DFT results

Crystal, Case, Functional, Remark, Isotropic component of the ¹⁷⁷Hf hyperfine tensor [MHz], ¹⁷⁷Hf anisotropic hyperfine parameter b (A∥ = a + 2b) [MHz]
monoclinic hafnium(IV) oxide, "silicon–hydrogen complex (Si_{Hf}–H_{i}), charge 0, spin 1/2, about C1 symmetry, nucleus: Hf with 7 O at 2.04 to 2.24 Å, 3.37 Å from the atom with the most spin", HSE06, this charge is never the stable one; the isotropic part lacks core polarization, 11.6, 0.90